Computed values

| compound | symmetry | system | functional | remark | result |
|---|---|---|---|---|---|
| In-Ga-O in the amorphous phase (In:Ga at. ratio 2:1) | - | O atom (bonded to 3 In and 1 Ga at 1.89 to 2.46 Å), quenched structure 5, no defects | r2SCAN meta-GGA | such values missed their lab check; a learned potential made the glass | ¹⁷O quadrupole coupling constant (C_Q) 1.41 MHz; EFG asymmetry parameter η 0.80 |
| Ruddlesden-Popper phase Sr₄Zr₃O₁₀ | - | coherently strained (001) film, biaxial ε∥ = 0%, P21/c symmetry | r²SCAN+rVV10 | not checked against measurements; the Ruddlesden-Popper cell can't hold tilts that may lower it | ECoN(Zr) 6; largest deviation of Zr from its ideal lattice site 0.10 Å; largest deviation of O from its ideal lattice site 0.44 Å |
| amorphous oxide with a metal composition of In:Ga:Zn = 1:2:1 | - | Ga atom (bonded to 4 O; 3.27 Å from the defect) at interstitial H (charge -1; as a hydroxyl; nearest metals Ga at 2.5 Å, In at 2.7 Å, In at 3.0 Å, Ga at 3.1 Å and Zn at 3.1 Å) | LAK on r²SCAN geometries | such values missed their lab check; a learned potential made the glass; it may ionize in a larger cell; metals trap two of the electrons, and in HSE06 such forms are almost never as stable as charge +1; the sign means little, as η is near 1 | NQCC C_Q for Ga-71 -10.5 MHz |
| aqueous hydrolysis of the germanium model compound GeH₂(GeH₃)-GeH₃ at the Ge-Ge bond | - | +6 explicit H2O, pure H2O, direct, no adduct | LC-ωPBE-D3(BJ)/SMD//B3LYP-D4 | this method missed its lab check; the change with temperature is unreliable; rough, as its top isn't a saddle; ωB97M-V's barriers for Ge and SiGe are far above those from measured etch rates | per-bond log10 TST rate (rate in s⁻¹) in water alone at T = 80 °C -14.2; per-bond log10 TST rate (rate in s⁻¹) in water alone at T = 160 °C -10.8 |
| amorphous In-Zn oxide (In:Zn = 1:5) | - | O atom (bonded to 4 Zn; 3.23 Å from the defect) at interstitial H (charge +1; as a hydroxyl; nearest metals Zn at 2.2 Å, Zn at 2.3 Å, Zn at 2.5 Å, Zn at 2.8 Å and Zn at 2.9 Å) | r2SCAN meta-GGA | such values missed their lab check; a learned potential made the glass | ¹⁷O quadrupole coupling constant (C_Q) -1.68 MHz; EFG asymmetry parameter η 0.86 |
| Ga-Zn-O in the amorphous phase (Ga:Zn at. ratio 2:1) | - | O atom (bonded to 2 Ga and 1 Zn at 1.82 to 1.98 Å) (the higher in coupling of 2 such), quenched structure 3, no defects | r2SCAN meta-GGA | such values missed their lab check; a learned potential made the glass | ¹⁷O quadrupole coupling constant (C_Q) 5.33 MHz; EFG asymmetry parameter η 0.21 |
| ScF3(100) at its sixfold site | - | ligand transfer F* + Si(CH3)4 → CH3* + SiF(CH3)3, which hands CH3 to a top Sc atom (originally bonded to 6 F), 1.62 nm² cell | ωB97M-V//r²SCAN+rVV10 | not checked against measurements | adsorption energy before reaction (negative if bound) -0.86 eV; ΔE_rxn (separated reactants → separated products) 1.15 eV; reaction energy to the adsorbed products, referenced to the separated reactants, excluding desorption 0.28 eV; E_des of the gaseous product 0.88 eV; reaction energy with the surface in its lowest-energy configuration found, separated reactants to separated products 0.97 eV |
| gaseous MoOCl(NMe2) | - | name: chloro(dimethylamido)oxomolybdenum | G0W0@ωB97X-D3(BJ)//ωB97X-D3(BJ) | not checked against measurements; a ground state's spin is unsure | binding energy of occupied level 13, counted from the highest, with levels of like energy grouped 13.6 eV; binding energy of occupied level 14, counted from the highest, with levels of like energy grouped 13.8 eV; binding energy of occupied level 15, counted from the highest, with levels of like energy grouped 13.8 eV; binding energy of occupied level 16, counted from the highest, with levels of like energy grouped 13.9 eV; binding energy of occupied level 17, counted from the highest, with levels of like energy grouped 14.7 eV; binding energy of occupied level 18, counted from the highest, with levels of like energy grouped 16.0 eV |
| (Zn, Ge)-codoped GaN in the rocksalt structure (25% and 25% of cation sites, respectively) | - | relaxed lattice parameters and positions (zero stress), one Ga₂₄Zn₁₂Ge₁₂N₄₈ SQS, no configurational averaging | r²SCAN+rVV10 | not checked against measurements | lattice parameter a 4.227 Å |
| one Pb atom on free-standing monolayer 1H-WS2 with O in place of one S of the upper face | - | - | HSE06+rVV10 on r²SCAN+rVV10 geometries | not checked against measurements; assumes that the spin changes freely | permeation barrier through the sheet from the upper side, relative to the adsorption site where the atom lands 7.39 eV; permeation barrier through the sheet from the lower side, relative to the adsorption site where the atom lands 7.30 eV |
| gas-phase protolysis Nb(N(CH3)2)5 + CH3CH(CH3)OH → Nb(CH3CH(CH3)O)(N(CH3)2)4 + HN(CH3)2 | - | - | ωB97X-D3(BJ) | - | change in entropy from reactants to products at 298 K and 1 bar 5.6 J/(mol K); ZPE contribution to the enthalpy of reaction 1.0 kJ/mol |
| In-Ga-O in the amorphous phase (In:Ga at. ratio 1:5) | - | Ga atom (bonded to 4 O at 1.82 to 1.95 Å), quenched structure 8, no defects | r2SCAN meta-GGA | such values missed their lab check; a learned potential made the glass; the sign means little, as η is near 1 | NQCC C_Q for Ga-71 22.7 MHz; EFG asymmetry parameter η 0.91 |
| 4H-carborundum | - | Ge substituting for Si adjacent to As substituting for Si, 4H polytype, charge +1, on the Si site with 4 C at 1.88 to 1.89 Å and the Si site with 4 C at 1.89 to 1.90 Å, atom: Ge with 4 C at 1.95 to 1.98 Å, part of the defect | HSE06 ΔSCF on r²SCAN geometries | such values missed their lab check | Ge 2p core-level binding energy shift relative to substitutional Ge on the Si site in charge state 0 0.45 eV |
| Al(CH₃)ClI* → Al(CH₃)Cl* + I* on the Al-terminated D0₂₃ ZrAl₃(110) surface | - | - | optB88-vdW//rev-vdW-DF2 | this method puts whole depositions too far uphill | ΔEr (each adsorbed species calculated separately) -0.16 eV |
| amorphous oxide with a metal composition of In:Ga:Zn = 3:1:1 | - | In atom (neighbours O at 2.09, 2.11, 2.12, 2.16, 2.19 and 2.29 Å; nearest metal Zn at 3.25 Å; 2.58 Å from the defect) at interstitial H (charge +1; as a hydroxyl; nearest metals In at 2.6 Å, In at 2.6 Å, In at 2.6 Å, Ga at 2.7 Å and In at 2.8 Å) | r2SCAN meta-GGA | not checked against measurements; a learned potential made the glass; includes a lasting rearrangement of the glass; without the cell's charged background, about 0.2 eV higher per unit of positive charge; with the core hole its sign may differ | initial-state chemical shift of the In 1s binding energy from its mean in the defect-free film -0.10 eV; initial-state ΔBE(In 1s) vs. the same atom without the defect 0.33 eV |
| monoclinic hafnium dioxide | - | W substituting for Hf adjacent to Lu substituting for Hf, charge -1, spin 1, about C1 symmetry, nucleus: Hf with 7 O at 2.05 to 2.25 Å, 3.41 Å from the atom with the most spin | DD-PBE0 on HSE06 geometries | hardly checked against measurements for such a metal; the isotropic part lacks core polarization | A_iso(¹⁷⁷Hf) 8.01 MHz; axial part (A∥ − A_iso)/2 of the ¹⁷⁷Hf hyperfine tensor -0.24 MHz |
| Mo-site Cl at the commensurate MoSi₂(110)/TaN(0001) heterointerface, with tetragonal MoSi₂ and N-terminated TaN of WC type | - | A = 0.71 nm² per solute, coincidence lattice of 4:9 surface meshes, azimuthal rotation 0.1°, TaN strained by 2.8% and 2.5% | r2SCAN meta-GGA | this method missed its lab check; an idealized interface, with no sites tried inside the TaN; may depend strongly on the coverage; the fracture surfaces are metastable; the host has moments that may be an artifact | change in ideal work of separation per segregant atom, Rice-Wang thermodynamic model, segregant on the MoSi₂ fracture surface (negative if embrittling) -4.53 eV; W_sep(segregated) − W_sep(clean) per unit area, solute on the MoSi₂ fracture surface -1.03 J m-2 |
| Si-rich hydrogenated amorphous silicon nitride (a-SiN:H, 13 at.% H, Si₅₂N₅₆H₁₆ supercell) | - | reaction Si-Si + NH3 → Si-NH2 + H-Si of one molecule with one Si-Si bond, Si–Si scission at a site chosen as representative, 2.36 Å bond, target Si bound to 1 H, 2 N and 1 Si, leaving-group Si to 3 N and 1 Si at 104°, 107° and 116° to the cleaved bond | transition-state theory on r²SCAN+rVV10 | not checked against measurements; the glass is a bond-switching model; no tunnelling or back reaction | decadic logarithm of the kinetic prefactor in s⁻¹ with the zero-point vibrational term at 25 °C 15.4; decadic logarithm of the rate coefficient in s⁻¹ for a molecule in the site neighbouring the bond at 400 °C 4.2; base-10 logarithm of the per-bond reaction rate in s⁻¹ under equilibrium with the gas phase (p = 1 bar, T = 400 °C) -12.2; decadic logarithm of the kinetic prefactor in s⁻¹ with the zero-point vibrational term at 400 °C 14.0; decadic logarithm of the rate coefficient in s⁻¹ for a molecule in the site neighbouring the bond at 900 °C 8.0; base-10 logarithm of the per-bond reaction rate in s⁻¹ under equilibrium with the gas phase (p = 1 bar, T = 900 °C) -4.9 |
| N dangling bond (backed by two Si) with added H near the interface of SiO2 on Si3N4 (model 2) | - | 2.9 angstroms inside the Si₃N₄ (amorphous) from interface 2 | HSE06 hybrid DFT | one site in one model; shallow levels aren't counted; a lower structure may be missing | Fermi-level-independent charge state in the band gap of amorphous Si₃N₄ 0.00 e |
| CaO | Fm-3m | cleavage on the (100) plane, cut between atomic planes 2.40 Å apart, with Ca and O outermost on both sides | r2SCAN meta-GGA | not checked against measurements | relaxed cleavage energy (sum over both faces, 1×1 cell) 1.578 J m-2; ideal work of separation W_sep to create two unrelaxed surfaces 1.60 J m-2; ideal cleavage strength (rigid separation) 12.5 GPa; crack opening at the maximum of the traction–separation curve 0.45 Å; rigid separation energy per cut bond 0.57 eV |
| the reaction MoH2Cp2* → MoH2(cyclo[CCHCHCHCH])(Cp)* + H* on Mo(110) precovered with 10.3 CO per nm² | - | 1.75 nm² cell | harmonic transition-state theory on optB88-vdW//rev-vdW-DF2 | the same calculation in rev-vdW-DF2 missed its lab check on clean surfaces' barriers; the barrier may be far too high, as the path may not begin at the reactant's lowest pose; any barrier to entering the layer is left out; may be too fast, as any rise to the separated fragments isn't counted | log₁₀ of the reaction probability per gas-surface collision at 300 °C, without blocking by the layer 0.0 |
| solid Re(C9H18N)O3 (C9H18N has SMILES CC1(C)CCCC(C)(C)[N-]1) | - | molecular solid crystallizing in Pnma with 4 formula units in the primitive cell | r²SCAN-D4//rev-vdW-DF2 | the same calculation in rev-vdW-DF2 missed its lab check on differences between like compounds; melting and decomposition are ignored; this method overstates metal-organics' vapor pressures, on average over tenfold | decadic logarithm of the saturation pressure p_sat in Pa at 25 °C -1.5; decadic logarithm of the saturation pressure p_sat in Pa at 75 °C 1.0; decadic logarithm of the saturation pressure p_sat in Pa at 125 °C 2.9; decadic logarithm of the saturation pressure p_sat in Pa at 175 °C 4.3; T_subl at p_sat = 1 Torr 377 K |
| transition state in the aqueous cleavage of the Si-Si bond of Si(SiH3)3-SiH3 (a cluster model of silicon) by HF with H3O⁺ | - | 3 further explicit waters, etchant at 1 mol/L, its parts already together, direct path with no adduct; at this point: Si-F forms, Si-Si breaks and 3 H transfers | B3LYP-D4/C-PCM | - | d(Si–Si) for the bond to the leaving group 3.319 Å; magnitude of the imaginary wavenumber 219 1/cm; silicon–fluorine separation along the forming bond 1.707 Å; entering group–reaction centre–leaving group angle 177 deg |
| substitutional Hf on the Ru site in amorphous Ru₃₇Ta₃₇N₂₆ | - | avg. over sites | RPBE on r²SCAN geometries | not checked against measurements; a learned potential made the glass; some hops differ from the host atom's; only 1 site gave a value; sites were chosen for an easy hop of the host's atom | binding energy of the solute–V_Ru pair at neighbouring sites (positive = bound) -0.20 eV |